DFT results

We ran HSE06 on a Pt atom occupying a Si lattice site in zinc-blende SiC (net magnetization 0 μB (q = +2), 1 μB (q = +1)) (remark: the same atoms are lower as another defect; the carrier changes its orbital on the way; from an extrapolated curve; such barriers missed their lab check, and real ones can be far lower) and found that its classical capture barrier from the configuration-coordinate curves (electron capture at charge +2) is 1.18 eV. We ran r2SCAN on the C-F pair (C_i–F_i) in Si (net magnetization 1 μB (q = 0), 0 μB (q = -1)) (remark: such barriers missed their lab check, and real ones can be far lower) and found that its classical capture barrier from the configuration-coordinate curves (electron capture at charge 0) is 0.11 eV, its Marcus capture barrier (electron capture at charge 0) is 0.10 eV and its Marcus capture barrier (hole capture at charge -1) is 0.55 eV.